First-principles data

compound; space group; functional; remark; result
P63mc ZnS(10-10) on I4/mcm RbN3(100); -; r2SCAN+rVV10; -; "work of separation 0.476 J/m²; shortest distance across 2.03 Å; interface dipole 1.25 eV"
Pnma NiSi(111) on Pnma SrIn2O4(100), fit 2; -; r2SCAN+rVV10; this method failed a lab check: work of separation; work of separation 2.82 J/m²
film of SrGa2Te4(110) (Cccm) on GaGeTe(0001) (R-3m), lattice match 2; -; r2SCAN+rVV10; -; "work of separation 0.147 J/m²; shortest distance across 3.63 Å; interface dipole 0.0601 eV"
ordered ZnSe0.8S0.2; R3m, rhombohedral; HSE; -; least vertical distance from the electrons' band to the next, near its edge, in HSE06, up to 5 eV 0.99 eV